Compound & Space group & Case & Method & Remark & Result \\
\hline
MoCp(CO)2(NO) adsorbed on Mo(321) precovered with 10.8 H per nm² & - & 1.67 nm² cell & rev-vdW-DF2 & this method missed its lab check on clean surfaces; an adsorbed state may be short-lived; it may split as it lands & change in adsorption energy relative to the clean surface (positive = weaker binding) 1.53 eV \\
isolated Mg adatom on θ-TaN (0001) whose next N sites are all taken by NH & - & - & r2SCAN+rVV10 & this method missed its lab check on barriers; the program warned about an electronic state; the slab's magnetism may be an artefact; an idealized termination & ΔE_hop, easy direction 0.692 eV \\
α-cristobalite SiO2(101) with 4.9 single silanols per nm² & - & loss peak (mostly the symmetric C-H stretch of CH3 bonded to Si) in the infrared difference spectrum (after less before, reacting groups only, field normal to the surface, 20 cm-1 line width) of the step O-SiMe3* + ZnEt2 → O-ZnEt* + SiMe3Et (earlier: SiMe3(NMe2) binds at O-H and loses NMe2 as HNMe2), 1.6 nm² cell & r2SCAN+rVV10 & such values missed their lab check in r2SCAN+rVV10; the product may have lower forms & harmonic frequency ω 3010 cm⁻¹ \\
GaN & - & K substitutional on Ga (KGa), charge +1, spin 3/2, about Cs symmetry, nucleus: Ga with 4 N at 1.92 to 1.96 Å, 1.96 Å from the atom with the most spin, mean of 2 alike & r2SCAN on HSE06 geometries & a state with opposed spins is lower; the ground state is unsure; the isotropic part lacks core polarization; in a test radical the isotropic part was over 25% off the all-electron value & Fermi contact term for ⁶⁹Ga -28.4 MHz; Ga-69 dipolar hyperfine constant A_dip (A∥ = A_iso + 2A_dip) 0.83 MHz \\
hydroxylated wz-ZnO(0001) (5.6 μ-OH nm⁻²) & - & N atom (in C9H17N2Zr; bonded to 2 C and Zr, and to Zn of the surface; one of 2 alike) of the adsorbed product of the step O-H* + ZrCp(NMe2)3 → O-Zr(C5H5)(NMe2)2* + HNMe2, coverage = 0.92/nm2 & HSE06 ΔSCF on r2SCAN+rVV10 geometries & not checked against measurements; the slab has an unscreened polarization field; the product may have lower forms & N 1s chemical shift relative to N bonded to 2 C and Zr in gaseous cyclopentadienyltris(dimethylamido)zirconium, averaged over 3 such atoms -1.85 eV \\
InAl3As4 & P-43m & Ru substitutional on Al (RuAl), atomically ordered alloy, each species in equilibrium with its pure elemental phase & r2SCAN with HSE06 band edges & not checked against measurements & energy of defect formation with the Fermi level at the gap centre 2.86 eV; favoured charge state with the Fermi energy at the middle of the band gap 0.00 e \\
InSb & F-43m & pure shear stress on the (111) plane in the [-1-12] direction & RPBE & the same calculation in r2SCAN missed its lab check & ideal shear strength τ_max (first peak of true stress vs. strain) 3.74 GPa \\
PtAl2 & Fm-3m & C1 (fluorite) structure, hydrostatic pressure held at 4 GPa, pulled along [100] with the remaining stresses relaxed to that hydrostatic state, stress and strain zeroed after pressurization & r2SCAN & past the first instability in r2SCAN & volumetric strain at a tensile strain of 10% 1.7 %; volumetric strain at a tensile strain of 12.5% 2.0 %; volumetric strain at a tensile strain of 15% 2.4 %; volumetric strain at a tensile strain of 17.5% 2.8 %; volumetric strain at a tensile strain of 20% 3.2 %; volumetric strain at a tensile strain of 22.5% 3.8 % \\
hydroxylated bixbyite In2O3(111) surface with 3.4 bridging OH groups per nm² & - & surface In atom (bonded to 5 O, and to O of the adsorbate; 1.4 Å below the adsorbate-free surface's top heavy atom; one of 2 alike) beside the adsorbed product of the step OH* + AcOH → OAc* + H2O, coverage = 0.56/nm2 & HSE06 ΔSCF on r2SCAN+rVV10 geometries & the product may have lower forms & In 3d5/2 binding energy shift relative to the substrate peak 0.12 eV \\
amorphous InGaZnO_x (In/Ga/Zn molar ratio 2/3/1) & - & Ga atom (bonded to 4 O; 3.49 Å from the defect) at an O vacancy (charge +2; the missing O was bonded to 1 In and 2 Ga; nearest metals Ga at 2.0 Å, In at 2.0 Å, Ga at 3.0 Å, Ga at 3.1 Å and Ga at 3.5 Å) & HSE06 on r2SCAN geometries & such values missed their lab check; a learned potential made the glass & C_Q (e²qQ/h) of ⁷¹Ga 21.6 MHz \\
*HCOOH → *CHOH + *O on Ir(211) predosed with fluorine to 12.8 atoms nm⁻² & - & 1.09 nm² of surface per periodic cell & harmonic transition-state theory on rev-vdW-DF2 & this method missed its lab check on clean surfaces' barriers; the layer rearranges into a higher form than its reference, and a lower one may exist; the barrier may be too low, as DFT didn't follow the whole path & log10 of the forward rate constant in s⁻¹ at 200 °C -13.2; log10 of the forward rate constant in s⁻¹ at 300 °C -8.8; log10 of the forward rate constant in s⁻¹ at 400 °C -5.6; log10 of the site-normalized backward rate constant in s⁻¹ at unit coverages, 300 °C -4.0; log₁₀ of the reaction probability per gas-surface collision at 300 °C, without blocking by the layer -16.4 \\
bare InAs(110) & - & reaction Ti(NMe2)4 → Ti(NMe2)3* + NMe2* (dissociative adsorption), 1.57 nm² cell & r2SCAN+rVV10 & not checked against measurements & precursor-state adsorption energy before reaction (negative = bound) -1.33 eV; reaction energy from separated reactants to product -0.93 eV \\